Simulation summary

- Dy₄NiGa₁₂ (Im-3m, cubic): r²SCAN median phonon energy weighted by contribution to the resistivity at 77 K 12 meV
- BaPt (P6₃/mmc, hexagonal): PBEsol with spin–orbit coupling median phonon energy weighted by contribution to the resistivity at 77 K 7.2 meV
- YRu₂Si₂ (I4/mmm, tetragonal): r²SCAN median phonon energy weighted by contribution to the resistivity at 77 K 16 meV
- C15 HfW₂ (Fd-3m, cubic): PBEsol with spin–orbit coupling median phonon energy weighted by contribution to the resistivity at 77 K 17 meV
- Zr₆C₃O₂ (C2/m, monoclinic): r²SCAN median phonon energy weighted by contribution to the resistivity at 77 K 22 meV
- NdAu2In (Fm-3m): r²SCAN median phonon energy weighted by contribution to the resistivity at 77 K 3.1 meV
- CaRu₂Ge₂ (I4/mmm, tetragonal): r²SCAN median phonon energy weighted by contribution to the resistivity at 77 K 12 meV
- LaPtSn (P-62m): PBEsol with spin–orbit coupling median phonon energy weighted by contribution to the resistivity at 77 K 9.5 meV
- CaPt₃P (P4/nmm, tetragonal): PBEsol with spin–orbit coupling median phonon energy weighted by contribution to the resistivity at 77 K 8.5 meV
- BaIr₂P₂ (I4/mmm, tetragonal): PBEsol with spin–orbit coupling median phonon energy weighted by contribution to the resistivity at 77 K 9.5 meV
- ScGe (Cmcm, orthorhombic): r²SCAN median phonon energy weighted by contribution to the resistivity at 77 K 18 meV
- Cu6ZnGa (P-6m2): r²SCAN median phonon energy weighted by contribution to the resistivity at 77 K 15 meV
- YPt₄Au (F-43m, cubic): PBEsol with spin–orbit coupling median phonon energy weighted by contribution to the resistivity at 77 K 5.0 meV
- skutterudite-type NiSb₃: PBEsol with spin–orbit coupling median phonon energy weighted by contribution to the resistivity at 77 K 10 meV
- Nb₃B₄ (Immm, orthorhombic): r²SCAN median phonon energy weighted by contribution to the resistivity at 77 K 26 meV
- CaMg₂Au₄ (I4/mmm, tetragonal): r²SCAN median phonon energy weighted by contribution to the resistivity at 77 K 6.9 meV
- PdPtAuIn (Pmmm, orthorhombic): r²SCAN median phonon energy weighted by contribution to the resistivity at 77 K 9.8 meV
- La₆As₂P₃Se (C2/m, monoclinic): r²SCAN median phonon energy weighted by contribution to the resistivity at 77 K 16 meV
- Zr2GeSiTe2 (P-4m2): r²SCAN median phonon energy weighted by contribution to the resistivity at 77 K 16 meV
- ω-FeCu₂Al₇: GGA-PBEsol median phonon energy weighted by contribution to the resistivity at 77 K 18 meV
- Ir₂NbAl (P4/mmm, tetragonal): r²SCAN median phonon energy weighted by contribution to the resistivity at 77 K 12 meV
- TiNiP (Pnma): r²SCAN median phonon energy weighted by contribution to the resistivity at 77 K 20 meV
- YNiSi (Pnma): r²SCAN median phonon energy weighted by contribution to the resistivity at 77 K 15 meV
- BaTl₂ (P6₃/mmc, hexagonal): r²SCAN median phonon energy weighted by contribution to the resistivity at 77 K 7.8 meV